{"compound": "strontium nickel aluminum oxide (SrNi₇Al₁₆O₃₂)", "space_group": "C2, #5", "method": "r2SCAN+U", "volume [Å³ per atom]": 9.7}
{"compound": "Hf₄CN", "space_group": "I4₁md, #109", "system": "F at an interstitial site (Fᵢ)", "method": "DFT-r2SCAN", "binding energy E_b of one inserted F atom [eV]": 3.37, "relaxation volume of one F interstitial [Å³]": 3.1, "change in total cell magnetisation on addition of one fluorine atom [Bohr magnetons]": 0.00}
{"compound": "hafnium silicide (Hf₃Si)", "space_group": "P4₂/n, #86", "system": "(121) surface plane", "method": "DFT-r2SCAN", "surface formation energy [J/m²]": 2.21}
{"compound": "cesium barium niobium oxide (Cs₂BaNb₂O₇)", "space_group": "C2/m, #12", "method": "DFT-HSE06", "theoretical minimum vertical gap between the valence and conduction bands [eV]": 3.89, "theoretical E_gap with SO coupling [eV]": 3.41}
{"compound": "Cd5Se4S", "space_group": "P3m1", "system": "As on S's site", "method": "the study of a defect (r2SCAN+rVV10, against HSE06's band edges, with one trapped carrier's self-interaction removed)", "defect formation energy at mid-gap under the most favorable growth conditions [eV]": 0.82}
{"compound": "aluminum tantalum nitride (AlTa₁₁N₁₂)", "space_group": "R32, #155", "system": "(101̄0) surface plane", "method": "DFT-r2SCAN", "surface formation energy [J/m²]": 2.71}
{"compound": "GaSbTe2", "space_group": "R3m", "method": "r2SCAN+rVV10", "formation energy [eV atom⁻¹]": -0.07}
{"compound": "CaRh2Sn2", "space_group": "P4/nmm", "method": "DFT-r2SCAN", "formation energy [eV atom⁻¹]": -0.66}
{"compound": "CdAsP", "space_group": "I2₁2₁2₁, #24", "method": "DFT-r2SCAN", "total magnetic moment per atom [Bohr magnetons per atom]": 0.00}
{"compound": "lead beryllium tin telluride (Pb₁₁BeSn₄Te₁₆)", "space_group": "P1, #1", "method": "HSEsol", "density [g cm⁻³]": 7.60, "energy relative to competing phases [meV per atom]": 37}
{"compound": "LaCu9Zn2", "space_group": "I41/amd", "method": "DFT-r2SCAN", "total magnetic moment per atom [Bohr magnetons per atom]": 0.00}
{"compound": "Cu2AgSn", "space_group": "P63/mmc", "system": "(11-22) surface", "method": "DFT-r2SCAN", "surface formation energy [J/m²]": 1.01}
{"compound": "intermetallic Y₃In", "space_group": "Pm3̄m, #221", "method": "DFT-r2SCAN", "rigidity modulus [GPa]": 31, "elastic modulus (E) [GPa]": 76}
{"compound": "palladium selenide (PdSe)", "space_group": "P4₂/m, #84", "method": "r2SCANh", "theoretical minimum vertical gap between the valence and conduction bands [eV]": 0.62, "density [g cm⁻³]": 7.74, "experiment": "density 7.8 g/cm³"}
{"compound": "BiSbTeSe₂", "space_group": "R3m, #160", "method": "rev-vdW-DF2", "formation energy [eV atom⁻¹]": -0.27}
{"compound": "V₄SiC₃", "space_group": "P6₃/mmc, #194", "system": "neutral vacancy on the C sublattice (v_C)", "method": "DFT-r2SCAN", "M_tot(with vacancy) − M_tot(pristine) [Bohr magnetons]": 0.00}
{"compound": "Y2Ni2In", "space_group": "Cmmm", "system": "(041) surface, no spin", "method": "DFT-PBEsol", "workfunction [eV]": 3.59}
{"compound": "(100) intermetallic Fe₃Pd₁₃ surface", "space_group": "P4/mmm, #123", "method": "DFT-r2SCAN", "surface formation energy [J/m²]": 1.81}
{"compound": "(100) rock-salt TiC surface", "space_group": "Fm3̄m, #225", "method": "DFT-r2SCAN", "H adsorption energy (r2SCAN) [eV]": -0.52, "*NH₂ adsorption energy ΔE from r2SCAN [eV]": 0.36, "ΔE(H*) − ΔE(NH₂*) computed with r2SCAN [eV]": -0.89}
{"compound": "double perovskite Nd₂CoMnO₆", "method": "r2SCAN+U (on a learned potential's structures, which DFT didn't relax again where its forces were small, with any size correction from that potential's own relaxations)", "remark": "here with no correction for the supercell's size", "3D O vacancy migration barrier [eV]": 1.09}
{"compound": "yttrium nitride (Y₃N₂)", "space_group": "R3̄m, #166", "method": "r2SCAN+rVV10", "surface energy of the most stable facet and termination [J/m²]": 1.17, "Φ (lowest-energy face, lowest-energy termination) [eV]": 3.62}
{"compound": "intermetallic Ba₅Pd₆", "space_group": "Cmmm, #65", "method": "DFT-r2SCAN", "volume [Å³ per atom]": 29.3}
{"compound": "YCu", "space_group": "Pm-3m", "method": "r2SCAN+rVV10", "rigidity modulus [GPa]": 39, "elastic modulus (E) [GPa]": 100}
{"compound": "KLaTe2", "space_group": "R-3m", "method": "HSE06+D3", "theoretical band gap [eV]": 2.08}
{"compound": "yttrium thallium telluride (Y₂TlTe)", "space_group": "Cmcm, #63", "method": "r2SCAN+rVV10", "rigidity modulus [GPa]": 36, "elastic modulus (E) [GPa]": 91}
{"compound": "Ag2GaBS4", "space_group": "I-4", "method": "G0W0 from r2SCAN (with r2SCAN's spin-orbit coupling added)", "theoretical G0W0+SOC direct band gap [eV]": 3.01, "theoretical difference between the direct and fundamental band gaps (G0W0+SOC) [eV]": 0.14}
{"compound": "potassium iron fluoride (KFeF₄)", "space_group": "Cmcm, #63", "system": "(100) surface plane", "method": "r2SCAN+U", "surface formation energy [J/m²]": 0.39}
{"compound": "Zn₇BeTe₈O₃₂", "space_group": "C2, #5", "method": "r2SCANh", "theoretical E_gap with SO coupling [eV]": 2.74, "density [g cm⁻³]": 6.31, "energy relative to competing phases [meV per atom]": 28}
{"compound": "(111) intermetallic CeAu₂Al₂ surface", "space_group": "P4/nmm, #129", "method": "DFT-r2SCAN", "surface formation energy [J/m²]": 1.30}
{"compound": "(100) intermetallic CsPd₄Bi₁₂ surface", "space_group": "Im3̄, #204", "method": "BEEF-vdW, on RPBE's structures", "H adsorption energy (BEEF-vdW) [eV]": 0.28, "BEEF-vdW adsorption energy of CO [eV]": -0.47, "difference in adsorption energies (H minus CO) at the BEEF-vdW level [eV]": 0.75}
{"compound": "gold silicide (AuSi₃₁)", "space_group": "Cm, #8", "method": "r2SCANh", "total magnetic moment per atom [Bohr magnetons per atom]": 0.00}
{"compound": "ordered HfSe₁.₅S₁.₅", "space_group": "Pm, #6", "method": "r2SCAN+D4", "density [g cm⁻³]": 6.31, "energy relative to competing phases [meV per atom]": 67}